Simulation summary

Crystal; Symmetry; System; Theory; Result
HfNb2Mo; P4/mmm; -; DFT (PBEsol); DOS within ~0.4 eV of EF 1.163 states/eV per atom
Sr3CaS4; P4/mmm; (110) surface, 8.8 Å film; DFT (PBEsol); EA 2.2 eV